DFT results

Formula	Symmetry	Method	Result
AlLi3SiO5	Pna21	DFT-r2SCAN	average QTAIM charge of Li 0.90 e; average QTAIM charge of Al 2.56 e; average QTAIM charge of Si 3.30 e; average QTAIM charge of O -1.71 e
Sc6GeSe5	C2/m	DFT-r2SCAN	average QTAIM charge of Sc 1.60 e; average QTAIM charge of Ge -2.07 e; average QTAIM charge of Se -1.51 e
CePt4B	P6/mmm	DFT-r2SCAN	average QTAIM charge of Ce 1.72 e; average QTAIM charge of Pt -0.51 e; average QTAIM charge of B 0.31 e
CsBC3BrF9	P213	DFT-r2SCAN	average QTAIM charge of Cs 0.94 e; average QTAIM charge of B 1.95 e; average QTAIM charge of C 1.28 e; average QTAIM charge of Br -0.58 e; average QTAIM charge of F -0.68 e
V2InCs3Cl9	C2/m	r²SCAN+U+rVV10	average QTAIM charge of Cs 0.88 e; average QTAIM charge of In 0.87 e; average QTAIM charge of V 1.62 e; average QTAIM charge of Cl -0.75 e
Ti3CuAl2N	Fd-3m	DFT-r2SCAN	average QTAIM charge of Ti 1.26 e; average QTAIM charge of Cu -2.78 e; average QTAIM charge of Al 0.46 e; average QTAIM charge of N -1.92 e
Pd8VTi2	C2/m	DFT-r2SCAN	average QTAIM charge of Ti 1.56 e; average QTAIM charge of V 1.23 e; average QTAIM charge of Pd -0.54 e
Cu2Nb8O21	C2/m	DFT-r2SCAN	average QTAIM charge of Cu 0.84 e; average QTAIM charge of Nb 2.87 e; average QTAIM charge of O -1.17 e